First-principles data

## B1 C3 V2 W2 [Cm, No. 8]
r²SCAN results
remark: doubtful: the cell and its end members may not have kept one structure
mixing energy relative to VWB₂ and VWC₂ in the Amm2 structure: 382.0 meV atom⁻¹

## B3 C1 V2 W2 [Cm, No. 8]
SCAN results
remark: doubtful: it includes the strain energy of another functional's geometry
mixing energy relative to VWB₂ and VWC₂ in the Amm2 structure: 119.6 meV atom⁻¹

## B1 C1 V1 W1 [Pm, No. 6]
RPA@r2SCAN results
remark: doubtful: the cell and its end members may not have kept one structure
mixing energy relative to VWB₂ and VWC₂ in the Amm2 structure: 271.6 meV atom⁻¹